According to transition-state theory on rev-vdW-DF2//r2SCAN+rVV10, the reaction Cl* + Si2H6 → H* + SiH2(SiH3)Cl on Si0.5Ge0.5(100)-(2×1), with one Cl on each dimer atom (1.22 nm² cell, gas at 10 Pa) (remark: this method missed its lab check on sticking probabilities; a lower path may exist; a lower, reacted state exists; one random arrangement of the alloy) has a base-10 logarithm of the per-site net rate in s⁻¹ at 150 °C, assuming no competing reactions of -13.3, a base-10 logarithm of the per-site net rate in s⁻¹ at 250 °C, assuming no competing reactions of -10.7, a base-10 logarithm of the per-site net rate in s⁻¹ at 350 °C, assuming no competing reactions of -8.8 and a base-10 logarithm of the per-site net rate in s⁻¹ at 450 °C, assuming no competing reactions of -7.5.